magnesium incorporated on the aluminum sublattice at the Σ5 (310) symmetric tilt grain boundary about [001] in CsCl-type NiAl, number of solute atoms per unit GB area = 1.29 nm⁻²
functional: RPBE
remark: not checked against measurements
segregation energy from the same sort of site in bulk NiAl (negative if bound) (most stable site): -0.37 eV